Simulation summary

[a dielectric-dependent hybrid + spin-orbit coupling] junction between KNbO3 and Sr0.5Pb0.5HfO3 grown on Sr0.5Pb0.5HfO3(001) (remark: this method failed a lab check: barrier for electrons): electron barrier from KNbO3 into Sr0.5Pb0.5HfO3 = 2.042 eV
[HSE06 + spin-orbit coupling] junction between Hg0.3125Zn0.6875Se0.9375Te0.0625 and Hg0.375Zn0.625S0.375Se0.625 grown on ZnSe(001): electron barrier from Hg0.3125Zn0.6875Se0.9375Te0.0625 into Hg0.375Zn0.625S0.375Se0.625 = -0.099 eV, hole barrier from Hg0.3125Zn0.6875Se0.9375Te0.0625 into Hg0.375Zn0.625S0.375Se0.625 = 0.290 eV, calculated band gap of Hg0.3125Zn0.6875Se0.9375Te0.0625 = 1.158 eV, calculated band gap of Hg0.375Zn0.625S0.375Se0.625 = 1.349 eV
[HSE06 + spin-orbit coupling] Ge/Al0.0625Ga0.9375As on Ge(110) (remark: this method failed a lab check: barrier for electrons): electron barrier from Ge into Al0.0625Ga0.9375As = 0.034 eV
[HSE06 + spin-orbit coupling] junction between ZnO and Mg0.0625Cd0.125Zn0.8125O grown on GaN(10−10): electron barrier from ZnO into Mg0.0625Cd0.125Zn0.8125O = -0.205 eV, calculated band gap of ZnO = 2.475 eV, calculated band gap of Mg0.0625Cd0.125Zn0.8125O = 2.235 eV
[HSE06 + spin-orbit coupling] junction between InAsP (P content 75%) and InAs grown on GaSb(001): electron barrier from InAs0.25P0.75 into InAs = -0.350 eV, hole barrier from InAs0.25P0.75 into InAs = -0.156 eV, calculated band gap of InAs0.25P0.75 = 0.769 eV, calculated band gap of InAs = 0.263 eV
[HSE06 + spin-orbit coupling] junction between Ge and Si0.25Ge0.71875Sn0.03125 grown on Si(001): electron barrier from Ge into Si0.25Ge0.71875Sn0.03125 = -0.138 eV, hole barrier from Ge into Si0.25Ge0.71875Sn0.03125 = 0.180 eV, calculated band gap of Ge = 0.455 eV, calculated band gap of Si0.25Ge0.71875Sn0.03125 = 0.497 eV
[HSE06 + spin-orbit coupling] In0.6875Al0.3125Sb/InSb on In0.6875Al0.3125Sb(001): electron barrier from In0.6875Al0.3125Sb into InSb = -0.331 eV, hole barrier from In0.6875Al0.3125Sb into InSb = -0.196 eV, calculated band gap of In0.6875Al0.3125Sb = 0.634 eV, calculated band gap of InSb = 0.107 eV
[HSE06 + spin-orbit coupling] junction between SiGe (Ge content 9.375%) and SiGe (Ge content 28.125%) grown on Si0.90625Ge0.09375(001): electron barrier from Si0.90625Ge0.09375 into Si0.71875Ge0.28125 = 0.074 eV, hole barrier from Si0.90625Ge0.09375 into Si0.71875Ge0.28125 = -0.195 eV, calculated band gap of Si0.90625Ge0.09375 = 1.080 eV, calculated band gap of Si0.71875Ge0.28125 = 0.959 eV
[HSE06 + spin-orbit coupling] GaSb/AlAs0.0625Sb0.9375 on InP0.8125Sb0.1875(001): electron barrier from GaSb into AlAs0.0625Sb0.9375 = 0.162 eV, hole barrier from GaSb into AlAs0.0625Sb0.9375 = 0.506 eV, calculated band gap of GaSb = 0.669 eV, calculated band gap of AlAs0.0625Sb0.9375 = 1.337 eV
[a dielectric-dependent hybrid + spin-orbit coupling] junction between LaAl0.25In0.75O3 and YInO3 grown on Ba0.5Sr0.5TiO3(001) (remark: this method failed a lab check: barrier for electrons): electron barrier from LaAl0.25In0.75O3 into YInO3 = -0.628 eV
[a dielectric-dependent hybrid + spin-orbit coupling] β-AlGaO3/β-Al0.75Ga1.25O3 on β-Al0.75Ga1.25O3(−201): electron barrier from β-AlGaO3 into β-Al0.75Ga1.25O3 = -0.262 eV, calculated band gap of β-AlGaO3 = 6.275 eV, calculated band gap of β-Al0.75Ga1.25O3 = 5.946 eV
[HSE06 + spin-orbit coupling] Zn0.9375Cd0.0625Te/Hg0.3125Mg0.6875Se on ZnTe(001): electron barrier from Zn0.9375Cd0.0625Te into Hg0.3125Mg0.6875Se = -1.022 eV, hole barrier from Zn0.9375Cd0.0625Te into Hg0.3125Mg0.6875Se = 0.968 eV, calculated band gap of Zn0.9375Cd0.0625Te = 1.915 eV, calculated band gap of Hg0.3125Mg0.6875Se = 1.861 eV
[HSE06 + spin-orbit coupling] junction between AlAsP (P content 6.25%) and GaAs grown on GaAs(110): electron barrier from AlAs0.9375P0.0625 into GaAs = -0.066 eV, hole barrier from AlAs0.9375P0.0625 into GaAs = -0.615 eV, calculated band gap of AlAs0.9375P0.0625 = 1.986 eV, calculated band gap of GaAs = 1.304 eV
[HSE06 + spin-orbit coupling] junction between CdMgSe (Cd content 81.25%) and InAsSb (Sb content 31.25%) grown on InAs(110) (remark: this method failed a lab check: barrier for electrons): electron barrier from Cd0.8125Mg0.1875Se into InAs0.6875Sb0.3125 = -0.254 eV
[a dielectric-dependent hybrid + spin-orbit coupling] junction between LaAl0.75Y0.25O3 and CaHf0.25Sn0.75O3 grown on SrTiO3(001) (remark: this method failed a lab check: barrier for electrons): electron barrier from LaAl0.75Y0.25O3 into CaHf0.25Sn0.75O3 = -1.155 eV
[a dielectric-dependent hybrid + spin-orbit coupling] β-Al0.25Ga1.75O3/β-Al1.25In0.25Ga0.5O3 on β-Al1.25In0.25Ga0.5O3(−201): electron barrier from β-Al0.25Ga1.75O3 into β-Al1.25In0.25Ga0.5O3 = 0.594 eV, calculated band gap of β-Al0.25Ga1.75O3 = 5.339 eV, calculated band gap of β-Al1.25In0.25Ga0.5O3 = 6.013 eV
[HSE06 + spin-orbit coupling] junction between HgZnS (Hg content 43.75%) and HgZnS (Hg content 31.25%) grown on ZnSe(001): electron barrier from Hg0.4375Zn0.5625S into Hg0.3125Zn0.6875S = 0.294 eV, hole barrier from Hg0.4375Zn0.5625S into Hg0.3125Zn0.6875S = -0.037 eV, calculated band gap of Hg0.4375Zn0.5625S = 1.719 eV, calculated band gap of Hg0.3125Zn0.6875S = 1.976 eV
[a dielectric-dependent hybrid + spin-orbit coupling] junction between PbHfO3 and La0.5Y0.5ScO3 grown on PrScO3(001) (remark: this method failed a lab check: barrier for electrons): electron barrier from PbHfO3 into La0.5Y0.5ScO3 = 2.023 eV
[HSE06 + spin-orbit coupling] GaAs0.6875P0.3125/AlAs0.6875P0.3125 on AlAs0.6875P0.3125(001): electron barrier from GaAs0.6875P0.3125 into AlAs0.6875P0.3125 = -0.267 eV, hole barrier from GaAs0.6875P0.3125 into AlAs0.6875P0.3125 = 0.603 eV, calculated band gap of GaAs0.6875P0.3125 = 1.673 eV, calculated band gap of AlAs0.6875P0.3125 = 2.008 eV
[HSE06 + spin-orbit coupling] Al0.9375Ga0.0625As/Al0.1875Ga0.8125As on GaAs(001): electron barrier from Al0.9375Ga0.0625As into Al0.1875Ga0.8125As = 0.004 eV, hole barrier from Al0.9375Ga0.0625As into Al0.1875Ga0.8125As = -0.439 eV, calculated band gap of Al0.9375Ga0.0625As = 1.968 eV, calculated band gap of Al0.1875Ga0.8125As = 1.534 eV
[a dielectric-dependent hybrid + spin-orbit coupling] junction between KNbO3 and AgNbO3 grown on GdScO3(001) (remark: this method failed a lab check: barrier for electrons): electron barrier from KNbO3 into AgNbO3 = 0.053 eV
[HSE06 + spin-orbit coupling] Si/Si0.8125Ge0.15625Sn0.03125 on Si(001): electron barrier from Si into Si0.8125Ge0.15625Sn0.03125 = 0.033 eV, hole barrier from Si into Si0.8125Ge0.15625Sn0.03125 = -0.297 eV, calculated band gap of Si = 1.123 eV, calculated band gap of Si0.8125Ge0.15625Sn0.03125 = 0.858 eV
[a dielectric-dependent hybrid + spin-orbit coupling] KTaO3/KNbO3 on LaGaO3(001) (remark: this method failed a lab check: barrier for electrons): electron barrier from KTaO3 into KNbO3 = -0.673 eV
[HSE06 + spin-orbit coupling] ZnS0.3125Se0.6875/Zn0.75Cd0.25S on ZnS0.3125Se0.6875(001): electron barrier from ZnS0.3125Se0.6875 into Zn0.75Cd0.25S = -0.194 eV, hole barrier from ZnS0.3125Se0.6875 into Zn0.75Cd0.25S = 0.479 eV, calculated band gap of ZnS0.3125Se0.6875 = 2.560 eV, calculated band gap of Zn0.75Cd0.25S = 2.845 eV
[HSE06 + spin-orbit coupling] In0.6875Ga0.3125As0.6875Sb0.3125/GaSb on GaSb(001): electron barrier from In0.6875Ga0.3125As0.6875Sb0.3125 into GaSb = 0.731 eV, hole barrier from In0.6875Ga0.3125As0.6875Sb0.3125 into GaSb = -0.294 eV, calculated band gap of In0.6875Ga0.3125As0.6875Sb0.3125 = 0.153 eV, calculated band gap of GaSb = 0.589 eV
[HSE06 + spin-orbit coupling] Si0.25Ge0.75/Ge0.90625Sn0.09375 on Si0.25Ge0.75(001): electron barrier from Si0.25Ge0.75 into Ge0.90625Sn0.09375 = -0.040 eV, hole barrier from Si0.25Ge0.75 into Ge0.90625Sn0.09375 = -0.456 eV, calculated band gap of Si0.25Ge0.75 = 0.925 eV, calculated band gap of Ge0.90625Sn0.09375 = 0.428 eV
[HSE06 + spin-orbit coupling] GaAs0.1875Sb0.8125/In0.8125Al0.1875As on InAs0.875P0.125(001): electron barrier from GaAs0.1875Sb0.8125 into In0.8125Al0.1875As = -0.446 eV, hole barrier from GaAs0.1875Sb0.8125 into In0.8125Al0.1875As = 0.603 eV, calculated band gap of GaAs0.1875Sb0.8125 = 0.474 eV, calculated band gap of In0.8125Al0.1875As = 0.631 eV
[HSE06 + spin-orbit coupling] Al0.375Ga0.625As/In0.3125Al0.6875P0.8125Sb0.1875 on Al0.375Ga0.625As(110): electron barrier from Al0.375Ga0.625As into In0.3125Al0.6875P0.8125Sb0.1875 = -0.301 eV, hole barrier from Al0.375Ga0.625As into In0.3125Al0.6875P0.8125Sb0.1875 = 0.015 eV, calculated band gap of Al0.375Ga0.625As = 1.805 eV, calculated band gap of In0.3125Al0.6875P0.8125Sb0.1875 = 1.519 eV
[HSE06 + spin-orbit coupling] junction between MgSe and ZnSTe (Te content 75%) grown on InP(001): electron barrier from MgSe into ZnS0.25Te0.75 = -0.052 eV, hole barrier from MgSe into ZnS0.25Te0.75 = -1.651 eV, calculated band gap of MgSe = 3.524 eV, calculated band gap of ZnS0.25Te0.75 = 1.821 eV
[HSE06 + spin-orbit coupling] junction between AlSb and AlGaSb (Al content 81.25%) grown on GaSb(001): electron barrier from AlSb into Al0.8125Ga0.1875Sb = 0.003 eV, hole barrier from AlSb into Al0.8125Ga0.1875Sb = -0.087 eV, calculated band gap of AlSb = 1.456 eV, calculated band gap of Al0.8125Ga0.1875Sb = 1.371 eV
[HSE06 + spin-orbit coupling] junction between AlAsSb (Sb content 50%) and InAlAs (In content 50%) grown on InP(001): electron barrier from AlAs0.5Sb0.5 into In0.5Al0.5As = -0.400 eV, hole barrier from AlAs0.5Sb0.5 into In0.5Al0.5As = 0.263 eV, calculated band gap of AlAs0.5Sb0.5 = 1.566 eV, calculated band gap of In0.5Al0.5As = 1.429 eV
[HSE06 + spin-orbit coupling] In0.5625Ga0.4375As0.75Sb0.25/In0.5625Al0.4375As0.75Sb0.25 on InP(001): electron barrier from In0.5625Ga0.4375As0.75Sb0.25 into In0.5625Al0.4375As0.75Sb0.25 = 0.393 eV, hole barrier from In0.5625Ga0.4375As0.75Sb0.25 into In0.5625Al0.4375As0.75Sb0.25 = 0.220 eV, calculated band gap of In0.5625Ga0.4375As0.75Sb0.25 = 0.372 eV, calculated band gap of In0.5625Al0.4375As0.75Sb0.25 = 0.986 eV